Calculated properties

Ag2In5Sr, thin (010)-oriented layer, about 12 Å thick (on the ordered crystal's own axes) by PBEsol => density of states within about 0.2 eV of the Fermi energy 0.399 states/eV per atom
tetragonal Cu3Pt4W [I4/mmm, no. 139], (100) facet, 9.7 Å film by LDA => density of states within about 0.2 eV of the Fermi energy 0.680 states/eV per atom
Ag5Cu2 [R-3m] by PBEsol => density of states within about 0.2 eV of the Fermi energy 0.277 states/eV per atom
hexagonal IrLa6Sn2 [P-62m, no. 189] by PBEsol => density of states within about 0.2 eV of the Fermi energy 1.264 states/eV per atom, Hill-averaged shear modulus GH 19.06 GPa, Young's modulus (Voigt–Reuss–Hill average) 51.17 GPa, stiffness matrix element C11 78.04 GPa, stiffness matrix element C12 45.93 GPa, stiffness matrix element C13 42.99 GPa
orthorhombic AuCaZn3 [Cmcm, no. 63] by vdW-DF3-opt2 => density of states within about 0.2 eV of the Fermi energy 0.433 states/eV per atom
rhombohedral Al2CuNi [R3m, no. 160], (11-20) facet, 6.8 Å film by SOGGA => density of states within about 0.2 eV of the Fermi energy 0.684 states/eV per atom
tetragonal LaNi4Si2 [I4/mcm, no. 140], (101) facet, 10.3 Å film by HSE06 => density of states within about 0.2 eV of the Fermi energy 0.450 states/eV per atom
orthorhombic IrRhTi2 [Cmcm, no. 63], (001) facet, 4.3 Å film by BEEF-vdW => density of states within about 0.2 eV of the Fermi energy 1.040 states/eV per atom
tetragonal Ag2Cu3 [P4/mmm, no. 123], (110) facet, 7.9 Å film by r2SCAN+SOC (remark: doubtful) => density of states within about 0.2 eV of the Fermi energy 0.346 states/eV per atom
hexagonal AlCu3Nb2 [P63/mmc, no. 194], (10-10) facet, 8.5 Å film by PBEsol => density of states within about 0.2 eV of the Fermi energy 0.949 states/eV per atom, largest atomic spin magnetic moment 0.000 μB
Ca4Zn3Sn [R-3m], (10-10) surface, 4.5 Å film by r²SCAN => density of states within about 0.2 eV of the Fermi energy 0.735 states/eV per atom
tetragonal PdTa [P4/mmm, no. 123], (110) facet, 3.9 Å film by PBEsol => density of states within about 0.2 eV of the Fermi energy 1.045 states/eV per atom